harmonic transition-state theory on r2SCAN+rVV10//rev-vdW-DF2 predicts that H loss from adsorbed (CH3)2NNH2 to give CH3N(CH2)NH2* and H* on Mo(110) after preadsorption of 2.3 C5H5 per nm² (slab cell with a surface area of 1.75 nm²) (remark: the same calculation in rev-vdW-DF2 missed its lab check on clean surfaces' barriers; any barrier to entering the layer is left out; may be too fast, as any rise to the separated fragments isn't counted) has a log10 of the reaction probability per collision from the gas (300 °C, if the layer doesn't block it) of 0.0.